{"formula": "HfTi2GeO8", "sg": "Cm, No. 8", "case": "Bi substituting for Ti (5-fold site), substitution level 1/6", "xc": "HSE06 hybrid DFT", "unit cell dimension a [angstrom]": 12.33, "b-axis length [angstrom]": 3.820, "c-axis lattice parameter [angstrom]": 6.690, "average bond length at the dopant site (5 nearest neighbors) [angstrom]": 2.154, "volume change per atom [%]": 3.440}
{"formula": "Ge7Si4C3", "sg": "Cm, No. 8", "case": "Sn substituting for C (site 1 of 3), substitution level 1/9", "xc": "r2SCAN meta-GGA", "unit cell dimension a [angstrom]": 6.396, "b-axis length [angstrom]": 3.692, "c-axis lattice parameter [angstrom]": 21.26, "mean nearest-neighbor distance d_NN of the dopant site [angstrom]": 2.472, "volume change per atom [%]": 3.780}
{"formula": "cubic Laves phase NbCo2", "case": "Ti substituting for Co, substitution level 1/16", "xc": "r2SCAN meta-GGA", "unit cell dimension a [angstrom]": 6.721, "average bond length at the dopant site (6 nearest neighbors) [angstrom]": 2.374, "volume change per atom [%]": 2.234}
{"formula": "lanthanum scandium bismuth oxide LaSc2BiO6", "sg": "Pmm2, No. 25", "case": "Pb substituting for Bi, substitution level 1/4", "xc": "r2SCAN meta-GGA", "unit cell dimension a [angstrom]": 3.826, "b-axis length [angstrom]": 7.822, "c-axis lattice parameter [angstrom]": 5.009, "average bond length at the dopant site (4 nearest neighbors) [angstrom]": 2.312, "volume change per atom [%]": 0.277}